crystal, system, functional, remark, result
amorphous indium zinc oxide with an atomic In:Zn ratio of 5:1, "In atom (bonded to 6 O at 2.12 to 2.48 Å), defect-free, quenched sample 1", r²SCAN with semicore states, "such values missed their lab check, which had only other elements; a learned potential made the glass", quadrupole coupling C_Q of ¹¹⁵In 240 MHz
amorphous indium gallium oxide with an atomic In:Ga ratio of 3:1, "In atom (with a share of the trapped electrons; neighbours O at 2.14, 2.17, 2.19 and 2.22 Å; nearest metal In at 2.71 Å; 3.7 Å from the defect) at an O vacancy holding one H (charge -1; as H on metal; the missing O was bonded to 2 In and 2 Ga; nearest metals Ga at 2.0 Å, In at 2.2 Å, In at 2.4 Å, Ga at 2.5 Å and Ga at 3.3 Å)", r²SCAN, "such values missed their lab check, which had only other elements; a learned potential made the glass; it may ionize in a larger cell; metals trap two of the electrons, and in HSE06 such forms are almost never as stable as charge +1; includes a lasting rearrangement of the glass; the sign means little, as η is near 1", quadrupole coupling C_Q of ¹¹⁵In 227 MHz; field-gradient asymmetry η 0.96